DFT results

1T-palladium ditelluride ([11-20] axis strained uniaxially by +1%) was studied in PBEsol, where its lowest zone-center optical phonon frequency (negative if imaginary) equals 77.77 cm⁻¹.